Compound & Theory & Remark & low-frequency dielectric constant \\
\hline
amorphous Ge30Sb21Se26S23 & DFT-r2SCAN & a learned potential made the glass & 18.5 \\
a-SiAlBON (34 at.% Si, 4.2 at.% Al, 3.8 at.% B, 14.5 at.% O and 43.6 at.% N) & DFT-r2SCAN & a learned potential made the glass & 7.51 \\
amorphous aluminum tin indium oxide (Sn/(Al+Sn+In) = 0.4, In/(Al+Sn+In) = 0.2) & DFT-r2SCAN & a learned potential made the glass & 12.2 \\
amorphous hafnium magnesium titanium oxide (Mg/(Hf+Mg+Ti) = 0.37, Ti/(Hf+Mg+Ti) = 0.13) & DFT-r2SCAN & a learned potential made the glass & 18.3 \\